Computed values

Q: What does GW (G0W0 from PBEsol) give for MoSTe (Cm) (+4.5% uniaxial strain along [001])?
A: The calculated band gap is 0.71 eV.

Task: estimate the SCAN result for CaPd2 (Fd-3m) (on the lattice of CaAl2).
Answer: calculated band gap 0.00 eV

Q: What does GLLB-SC give for Mo2SeTe3 (P3m1) (+1.5% biaxial strain in the (0001) plane)?
A: The calculated band gap is 0.62 eV.

Task: estimate the DFT (LDA) result for orthorhombic Hf₂Pb₂N₃F₃ (Pmmm) (under 4 GPa pressure).
Answer: calculated band gap 0.00 eV

When SrSnO3 (orthorhombic perovskite, Pnma) is measured, the band gap is 4.27 eV (indirect).
Q: What does HSE03 give for hexagonal strontium tin oxide (P6₃/mmc)?
A: The calculated band gap is 3.46 eV.

Measurements on unstrained BN (hexagonal, P63/mmc) find a band gap of 6.4 eV (approximate).
Task: estimate the HSE06@PBE result for h-boron nitride (P6₃/mmc) (ε_[112̄0] = -1%, uniaxial).
Answer: calculated band gap 4.84 eV

Task: estimate the DFT-PBEsol result for rhombohedral AlInO₃ (R3c) ((0001) biaxial strain, ε = +2%).
Answer: calculated band gap 2.00 eV

Task: estimate the RPBE+D3 result for trigonal ZnCdCaTe₃ (P3m1).
Answer: calculated band gap 0.96 eV

Q: What does DFT-PBEsol give for InGa5SbAs5 (P3m1)?
A: The calculated band gap is 0.00 eV.

Task: estimate the DFT (LDA) result for Hf3Zr2Se10 (P-3m1) (+0.5% biaxial strain in the (0001) plane) (remark: doubtful: the gap is so narrow that the bands may be crossed or inverted).
Answer: calculated band gap 0.06 eV

Task: estimate the PBE0 result for trigonal AuAgBr₂ (P3m1) (remark: doubtful: the step to a band edge, which was taken from another method's bands, may not hold here).
Answer: calculated band gap 1.61 eV

Q: What does HSE06@PBE give for monoclinic In₂GeHfO₇ (Cm) (under biaxial strain of +3% in the (001) plane, other dimensions fixed)?
A: The calculated band gap is 3.78 eV.

Task: estimate the GW (G0W0 from LDA) result for Mg2SSe (P3m1) (at 2 GPa).
Answer: calculated band gap 4.09 eV

Task: estimate the HSE06@PBE result for monoclinic Ge₃Sn₂SiN₈ (Pm) (ε_[100] = +3%, uniaxial).
Answer: calculated band gap 2.66 eV

Experiment gives HfO2 (phase not stated) a band gap of 6.0 eV (gate oxide).
Q: What does DFT-PBEsol give for rutile hafnium dioxide (P4₂/mnm) ((001) biaxial strain, ε = -0.8%)?
A: The calculated band gap is 3.95 eV.

Q: What does r2SCAN+rVV10 give for Mo4SSe7 (Pm) (-2.4% uniaxial strain along [100])?
A: The calculated band gap is 0.85 eV.